Simulation summary

A (100)-oriented surface of Sc₄FeCo₃ (No. 139) (d_slab = 8.7 Å) was studied in HISS, where its work function Φ equals 3.89 eV.
A (112̄0)-oriented surface of Ba₂Pt₆GeAs (No. 166) (d_slab = 6.7 Å) was studied in r2SCAN, where its work function Φ equals 4.33 eV.
An antimony dopant on a tellurium site in a sheet of ordered Hf₀.₅Zr₀.₅STe (with 8.33% antimony) was studied in r2SCAN (remark: doubtful), where its work function Φ equals 5.39 eV.
Within r2SCAN+rVV10, a (010)-oriented surface of Co₂Ge₃ (No. 15) (d_slab = 4.9 Å) is found to have a work function Φ of 4.78 eV.
Within BEEF-vdW, a niobium dopant on a tungsten site in a sheet of Ag₂WSe₄ (1 out of 4) is found to have a work function Φ of 5.74 eV.
A (001)-oriented surface of Fe₂IrRh₆ (No. 12) (d_slab = 12.9 Å) was studied in r2SCAN+rVV10, where its work function Φ equals 5.06 eV.
A sheet of NbMo2Se6 (Cm) (2 layers) was studied in rev-vdW-DF2, where its work function Φ equals 5.69 eV.
Within r2SCAN, a (112̄0)-oriented surface of ordered Sr₀.₅Ca₀.₅Si₂ (No. 164) (d_slab = 7.8 Å) is found to have a work function Φ of 3.53 eV.
Within r2SCAN, a (101)-oriented surface of Zr₄CoPd (No. 124) (d_slab = 4.1 Å) is found to have a work function Φ of 3.53 eV.
A (112̄0)-oriented surface of ScZn₂ (No. 191) (d_slab = 10.7 Å) was studied in TASK, where its work function Φ equals 4.00 eV.
Within optPBE-vdW, a (112̄0)-oriented surface of Co₃PtPd (No. 160) (d_slab = 7.9 Å) is found to have a work function Φ of 4.91 eV.
A (101̄0)-oriented surface of ScPdP (No. 189) (d_slab = 5.7 Å) was studied in r2SCAN, where its work function Φ equals 3.25 eV.
The (11-20) surface of CaCuZnAl (R3m) (4.2 Å film) was studied in PBEsol, where its work function Φ equals 3.84 eV.
A (110)-oriented surface of ScHfRuCo (No. 216) (d_slab = 6.7 Å) was studied in HISS+SOC, where its work function Φ equals 4.05 eV.
Within LDA, a (010)-oriented surface of Ca₂Cu₂Sn (No. 15) (d_slab = 8.4 Å) is found to have a work function Φ of 3.43 eV.
Within r2SCAN+SOC, a (112̄0)-oriented surface of IrB₃ (No. 194) (d_slab = 5.8 Å) is found to have a work function Φ of 5.50 eV.